At the r²SCAN level, Ta12NbO33 (space group C2) (remark: has imaginary modes; without LO-TO splitting) shows a highest Γ-point phonon frequency of 1005 cm^-1. According to r2SCAN+rVV10, Cs3Bi2 (space group C2/c) (remark: without LO-TO splitting) has a highest Γ-point phonon frequency of 128 cm^-1. According to r2SCAN+rVV10, RbTlH2Cl4 (space group I422) (remark: has imaginary modes; without LO-TO splitting) has a highest Γ-point phonon frequency of 855 cm^-1. At the r2SCAN+rVV10 level, strontium nitride iodide (space group R3̄m, rhombohedral) (remark: without LO-TO splitting) shows a highest Γ-point phonon frequency of 359 cm^-1. According to r²SCAN, Ca₂ZnZrS₅ (space group Cmc2₁, orthorhombic) (remark: without LO-TO splitting) has a highest Γ-point phonon frequency of 361 cm^-1. According to r²SCAN, CaFe2O4-type BaHo₂O₄ (remark: without LO-TO splitting) has a highest Γ-point phonon frequency of 581 cm^-1. According to r²SCAN, Ag₃Sc(PO₄)₂ (space group C2/m, monoclinic) (remark: has imaginary modes; without LO-TO splitting) has a highest Γ-point phonon frequency of 1104 cm^-1. At the r²SCAN level, BiGaSeO₆ (space group P3̄1c, trigonal) (remark: without LO-TO splitting) shows a highest Γ-point phonon frequency of 711 cm^-1. At the r2SCAN+rVV10 level, WMo₂Se₆ (space group P6̄m2, hexagonal) (remark: without LO-TO splitting) shows a highest Γ-point phonon frequency of 355 cm^-1. At the r²SCAN level, AcOCl (space group P4/nmm) (remark: without LO-TO splitting) shows a highest Γ-point phonon frequency of 446 cm^-1. At the r²SCAN level, InTiNbO₆ (space group P3̄1c, trigonal) (remark: has imaginary modes; without LO-TO splitting) shows a highest Γ-point phonon frequency of 740 cm^-1. According to r²SCAN, CoSn₃ (space group Cmce, orthorhombic) (remark: has imaginary modes; without LO-TO splitting) has a highest Γ-point phonon frequency of 206 cm^-1. At the r2SCAN+rVV10 level, rock-salt LaSb (space group Fm-3m) (remark: without LO-TO splitting) shows a highest Γ-point phonon frequency of 121 cm^-1. At the r²SCAN level, ZrAuIn (space group F4̄3m, cubic) (remark: without LO-TO splitting) shows a highest Γ-point phonon frequency of 175 cm^-1. According to r²SCAN, Rb₄NaHg₃F₁₂ (space group Im3̄m, cubic) (remark: has imaginary modes; without LO-TO splitting) has a highest Γ-point phonon frequency of 426 cm^-1. At the r2SCAN+rVV10 level, niobium oxide trichloride (space group P4₂/mnm, tetragonal) (remark: has imaginary modes; without LO-TO splitting) shows a highest Γ-point phonon frequency of 425 cm^-1.